Within r²SCAN on r²SCAN+rVV10 geometries, a surface Mo atom (bonded to 10 Mo, and to C and O of the adsorbate; 0.1 Å above the adsorbate-free surface's top heavy atom) beside reacted COS (split into CO (on Mo) and S (on Mo)) on pristine molybdenum (110) substrate (coverage 0.89 per nm²) (remark: other products may be lower) is found to have a Bader charge of Mo (ground state) of 0.27 e and a Bader charge of Mo (with the core hole, counting its charge) of -0.16 e.